First-principles data

Task: estimate the LAK on r²SCAN geometries result for an O atom (of a hydroxyl; neighbours In at 2.24 Å (which has 5 O), In at 2.28 Å (6 O), In at 2.40 Å (5 O); H at 0.973 Å; 0.97 Å from the defect) at interstitial H (charge -1; as a hydroxyl; nearest metals Zn at 2.4 Å, Zn at 2.6 Å, In at 2.8 Å, In at 2.8 Å and In at 2.9 Å) in amorphous form of InGaZnO4 (remark: such values missed their lab check; a learned potential made the glass; it may ionize in a larger cell; metals trap two of the electrons, and in HSE06 such forms are almost never as stable as charge +1).
Answer: C_Q(¹⁷O) -6.47 MHz and quadrupolar asymmetry parameter ηQ 0.33